First-principles data

When Ca6Zr7TcB14O42 (space group R-3, no. 148) is calculated with r2SCAN (remark: the magnetic order is undecided), the net moment is 0.07 μB/atom. We ran r2SCAN on tungsten pentoxide (space group P-1, no. 2) and found that its volume is 11.6 Å³/atom. When Be2MgSeS2 (space group Imm2, no. 44) is calculated with r²SCAN+rVV10, the shear modulus is 40 GPa and the Young's modulus is 103 GPa. We ran r2SCAN on the TiSi39C40(001) surface (space group Cm, no. 8) (remark: may be polar) and found that its surface energy is 3.78 J/m2. When Ti8Rb3O17 (space group Cm, no. 8) is calculated with r2SCAN, the density is 4.11 g/cm³, the energy above competing phases is -1 meV/atom and the cohesive energy is 6.29 eV/atom. We ran r2SCAN on the Al24Pt9Y4(13-1) surface (space group C2/m, no. 12) and found that its surface energy is 1.63 J/m2. When the monoclinic aluminum niobate(001) surface is calculated with r2SCAN, the ionization energy is 7.15 eV. We ran HSE06 on Al4MgO7 (space group C2/c, no. 15) (carriers: electrons) (remark: or more) and found that its least vertical distance from the electrons' band to the next, near its edge, in HSE06 is 3 eV. When the Sn2Nb3Hf2C4(0001) surface (space group P-3m1, no. 164) is calculated with r2SCAN, the work function is 5.11 eV. We ran r²SCAN+rVV10 on vanadium monosulfide (space group P2/c, no. 13) and found that its density is 4.42 g/cm³, its energy above competing phases is 57 meV/atom and its cohesive energy is 5.29 eV/atom. Experimentally, VS (phase not stated) has a density of 4.89 g/cm³ (specific gravity). When monazite-type bismuth arsenate is calculated with r²SCAN+rVV10, the bulk modulus is 100 GPa. When Li8Zn4GaGe2VS16 (space group I-4, no. 82) is calculated with r²SCAN+rVV10, the calculated band gap is 1.59 eV. We ran r²SCAN+U+rVV10 on Sc2CoO4 (space group Fd-3m, no. 227) and found that its volume is 11.9 Å³/atom. We ran HSE06 on Na2Li2Cu6Mg2As4S13 (space group I222) and found that its calculated least direct gap is 2.43 eV, its density is 3.23 g/cm³ and its energy above competing phases is 27 meV/atom. We ran r2SCAN on AgBiS2 (space group Pnma) and found that its shear modulus is 11 GPa and its Young's modulus is 31 GPa. We ran r²SCAN, with faces that a learned potential relaxed and DFT didn't on TaCaNaKAs3 (space group Pnma, no. 62) and found that its formation energy of a 5 nm particle, from slabs that a learned potential relaxed and DFT didn't is -0.635 eV per atom. We ran HSE06 on Sn16Ti8O47S (space group Amm2, no. 38) and found that its calculated band gap is 2.60 eV. We ran r²SCAN+D4 on Sc6AsTe7I7 (space group P321, no. 150) and found that its volume is 35.7 Å³/atom. When MoCrO6 (space group P-1, no. 2) is calculated with r²SCAN+rVV10, the density is 4.27 g/cm³, the energy above competing phases is 63 meV/atom and the cohesive energy is 5.19 eV/atom. We ran r2SCAN on the copper bismuth oxide(001) surface (space group P4/ncc, no. 130) and found that its ionization energy is 4.91 eV. When GaZnAgS3 (space group Cm, no. 8) is calculated with HSE06, the calculated band gap is 1.98 eV. When the Ga16Ir14Co(110) surface (space group Fm-3m, no. 225) (no spin) is calculated with r2SCAN, the surface energy is 1.30 J/m2. When Ni17Ti6Si7 (space group I4mm, no. 107) is calculated with r2SCAN, the density is 7.06 g/cm³, the energy above competing phases is 7 meV/atom, the cohesive energy is 5.36 eV/atom and the states at Fermi level is 0.49 per eV per atom. We ran r2SCAN on W8MnAl (space group Cmmm) and found that its largest atomic moment is 3.05 μB, its magnetisation is 0.00 T, its size of the spin polarisation at Fermi level is 0.00 % and its lead of parallel spins over the best other order is -55 meV per magnetic atom.